{"formula": "ordered Sr0.75Ca0.25ZrO3", "sg": "Pm", "xc": "r2SCAN meta-GGA", "mean interatomic distance between strontium and its 8 nearest neighbouring atoms [angstrom]": 2.696, "mean interatomic distance between calcium and its 8 nearest neighbouring atoms [angstrom]": 2.622}
{"formula": "ordered Sr0.75Ca0.25Au2Al", "sg": "Imm2", "xc": "r2SCAN meta-GGA", "mean interatomic distance between strontium and its 8 nearest neighbouring atoms [angstrom]": 3.312}
{"formula": "Ba2SrAg3O6", "sg": "C2/m", "xc": "r2SCAN meta-GGA", "mean interatomic distance between strontium and its 8 nearest neighbouring atoms [angstrom]": 2.723, "mean interatomic distance between barium and its 8 nearest neighbouring atoms [angstrom]": 2.802}
{"formula": "O4SrW", "sg": "P2/c", "xc": "DFT (PBEsol)", "mean interatomic distance between strontium and its 8 nearest neighbouring atoms [angstrom]": 2.569}